| formula | case | functional | remark | ionization potential [eV] |
|---|---|---|---|---|
| boron phosphide | two-dimensional structure | PBE | - | 5.12 |
| ordered W<sub>0.5</sub>Mo<sub>0.5</sub>O<sub>3</sub> | two-dimensional structure | HSE06 | doubtful | 9.80 |
| BiInSb<sub>4</sub>Te<sub>9</sub> | two-dimensional structure, ε<sub>biax</sub> = +0.8% in plane | HSE06@PBE | doubtful | 5.16 |
| Ba<sub>3</sub>SnO<sub>4</sub> | two-dimensional structure | PBE | doubtful | 3.39 |